First-principles data

Q: What does r²SCAN give for interstitial Ni in monoclinic HfO2 [P21/c] (charge 0)?
A: The 2-atom average QTAIM charge for the lower-valued of 2 kinds of O site 2.8 Å from the defect centre is -1.33 e, the net Bader charge of one oxygen atom located 2.8 Å from the center of the defect, for the higher-valued of 2 kinds of site there is -1.29 e, the Bader charge on a single O atom at 3.0 Å from the defect centre is -1.36 e, the Bader charge on a single Hf atom at 3.0 Å from the defect centre is 2.65 e, the Bader charge on a single O atom at 3.2 Å from the defect centre is -1.30 e and the Bader charge on a single Hf atom at 4.8 Å from the defect centre is 2.66 e.

Task: estimate the r2SCAN on r2SCAN+rVV10 geometries result for an O atom (in C8H21HfO4; bonded to H, C and Hf; donating an H bond to O) of reacted Hf(OEt)4 (turned into C8H21HfO4 (with H from the slab, on O)) on α-cristobalite SiO$_2$(101) surface with 4.9 single silanol groups per nm² (θ = 0.61 nm⁻²) (remark: other products may be lower).
Answer: Bader charge on O in the ground state -1.25 e, O Bader charge (core-hole state, incl. hole charge) -0.81 e and increase in the adsorbate's Bader electron population with the core hole (an overestimate of the charge transfer) 0.08

Task: estimate the r²SCAN result for interstitial F next to interstitial F in InGaZnO4 [P2/m] (Ga and Zn ordered in rows, charge -2, on the O site with 2 Ga at 1.90 Å and 2 Zn at 1.99 to 2.34 Å).
Answer: Bader charge on a single O atom at 3.1 Å from the defect centre -1.31 e, O Bader charge (mean of 2 atoms, 3.3 Å from defect centre) -1.31 e, Bader charge on a single O atom at 3.4 Å from the defect centre -1.30 e, O Bader charge (mean of 2 atoms, 3.5 Å from defect centre) -1.31 e, Bader charge on a single O atom at 3.6 Å from the defect centre -1.30 e and Bader charge on a single Zn atom at 3.6 Å from the defect centre 1.37 e

Task: estimate the r2SCAN on r2SCAN+rVV10 geometries result for a surface O atom (bonded to 3 Al, and to Zr of the adsorbate; 1.8 Å below the adsorbate-free surface's top heavy atom) beside intact adsorbed ZrCl4 on amorphous Al$_2$O$_3$ with 7.2 OH groups/nm² (θ = 0.90 nm⁻²) (remark: one small patch, and a learned potential made the glass; the surface is metastable, as it has a lower form; a bond of the surface opens).
Answer: Bader charge on O in the ground state -1.60 e and O Bader charge (core-hole state, incl. hole charge) -0.94 e